Simulation summary

At the HSE06 level, a stack of amorphous Al2O3 between W(110) electrodes with 6.2 extra O atoms/nm² (remark: one small model of the interface) shows an interfacial electron transfer into the electrode per unit area (Bader charge analysis) of -7.72 per nm².
According to LAK, a stack of monoclinic ZrO2(010) between TiN(001) electrodes (remark: one small model of the interface) has an interfacial electron transfer into the electrode per unit area (Bader charge analysis) of -0.93 per nm².
According to PBEsol, a stack of monoclinic HfO2(010) between TiN(001) electrodes with 7.5 more O per nm² (remark: one small model of the interface) has an interfacial electron transfer into the electrode per unit area (Bader charge analysis) of -7.86 per nm².
According to HSE06, a stack of monoclinic HfO2(001) between TaC(001) electrodes (remark: one small model of the interface) has an interfacial electron transfer into the electrode per unit area (Bader charge analysis) of -0.99 per nm².
According to r2SCAN, a stack of amorphous Al2O3 between TiN(001) electrodes (remark: one small model of the interface) has an interfacial electron transfer into the electrode per unit area (Bader charge analysis) of 0.47 per nm².
At the HSE06 level, an O-enriched TaN(001)/a-HfO2/TaN(001) stack (+4.8 O/nm²) (remark: one small model of the interface) shows an interfacial electron transfer into the electrode per unit area (Bader charge analysis) of -5.83 per nm².
At the r2SCAN level, a Ru(0001)/amorphous HfO2/Ru(0001) MIM structure (remark: one small model of the interface) shows an interfacial electron transfer into the electrode per unit area (Bader charge analysis) of -0.31 per nm².
According to PBEsol, a stack of orthorhombic Hf0.5Zr0.5O2 between TiN(111) electrodes (remark: one small model of the interface) has an interfacial electron transfer into the electrode per unit area (Bader charge analysis) of -5.66 per nm².